Calculated properties

Task: estimate the r²SCAN result for the Ta₃C₂ (011) surface (Immm).
Answer: WF 3.72 eV

Task: estimate the r²SCAN result for the YInSn₂ (131) surface (Cmmm).
Answer: WF 3.95 eV